{"formula": "clean Ru(0001) surface", "case": "Hf atom (bonded to 4 N, and to 2 Ru of the surface) of intact adsorbed Hf(NEt2)4, coverage = 0.63/nm2", "xc": "r2SCAN ΔSCF on r2SCAN+rVV10 geometries", "remark": "not checked against measurements; less sure for a transition metal in a compound", "core-level Hf 4f7/2 binding-energy shift (relative to Hf bonded to 4 N in gaseous Hf(NEt2)4, after adding the adsorbate-free surface's work function) [eV]": 0.29, "initial-state part of the Hf 4f7/2 shift (relative to Hf bonded to 4 N in gaseous Hf(NEt2)4, after adding the adsorbate-free surface's work function) [eV]": 2.52, "final-state (screening) part of the Hf 4f7/2 shift (relative to Hf bonded to 4 N in gaseous Hf(NEt2)4, after adding the adsorbate-free surface's work function) [eV]": -2.23}
{"formula": "amorphous HfO2 with 6.7 OH per nm²", "case": "surface Hf atom (bonded to 6 O and H; 3.8 Å below the adsorbate-free surface's top heavy atom; one of 2 alike) beside intact adsorbed BH3, coverage 0.84 per nm²", "xc": "PBEsol ΔSCF on r2SCAN+rVV10 geometries", "remark": "its lab check passed, but had no case like this; one small patch, and a learned potential made the glass; less sure for a transition metal in a compound", "core-level Hf 4f7/2 binding-energy shift (relative to the substrate's own line) [eV]": -0.01}
{"formula": "anatase TiO2(101) fluorinated to 5.2 terminal and 5.2 bridging F per nm²", "case": "Hf atom (bonded to 4 Cl, and to F of the surface) of intact adsorbed HfCl4, coverage = 0.86/nm2", "xc": "HSE06 ΔSCF on r2SCAN+rVV10 geometries", "remark": "not checked against measurements; less sure for a transition metal in a compound", "core-level Hf 4f7/2 binding-energy shift (relative to Hf bonded to 4 Cl in gaseous HfCl4) [eV]": -1.32}
{"formula": "θ-TaN(0001), with a full layer of NH in the places of the next N", "case": "Hf atom (in C6H18HfN3; bonded to 3 N, and to 3 N of the surface) of the adsorbed product of the step N-H* + Hf(NMe2)4 → N-Hf(NMe2)3* + HNMe2, coverage = 1.12/nm2", "xc": "RPBE ΔSCF on r2SCAN+rVV10 geometries", "remark": "not checked against measurements; an idealized termination; the program warned about the relaxation's electronic state; the slab is probably too thin, so it may be 0.4 eV off; the product may have lower forms; less sure for a transition metal in a compound", "core-level Hf 4f7/2 binding-energy shift (relative to Hf bonded to 4 N in gaseous Hf(NMe2)4, after adding the adsorbate-free surface's work function) [eV]": -2.29}
{"formula": "hydroxylated cubic bixbyite Y2O3(111) (3.1 bridging OH/nm²)", "case": "Hf atom (in Cl3Hf; bonded to 3 Cl, and to 3 O of the surface) of reacted HfCl4 (split into Cl3Hf (on O and Y) and Cl (on Y)), coverage = 0.52/nm2", "xc": "HSE06 ΔSCF on r2SCAN+rVV10 geometries", "remark": "not checked against measurements; other products may be lower; less sure for a transition metal in a compound", "core-level Hf 4f7/2 binding-energy shift (relative to Hf bonded to 4 Cl in gaseous HfCl4) [eV]": -4.05}
{"formula": "non-crystalline Al2O3 carrying 7.2 OH per nm² of surface", "case": "Hf atom (in C16H41HfN4; bonded to 4 N, and to O of the surface) of reacted Hf(NEt2)4 (turned into C16H41HfN4 (with H from the slab, on O)), coverage = 0.45/nm2", "xc": "HSE06 ΔSCF on r2SCAN+rVV10 geometries", "remark": "not checked against measurements; one small patch, and a learned potential made the glass; the surface is metastable, as it has a lower form; other products may be lower; less sure for a transition metal in a compound", "core-level Hf 4f7/2 binding-energy shift (relative to Hf bonded to 4 N in gaseous Hf(NEt2)4) [eV]": -0.02}